At the CHGNet 0.3.0 (machine-learned potential) level, Si2GeO6 (C2) (-2% biaxial strain in the (001) plane) shows a V/N of 13.4 A^3/atom.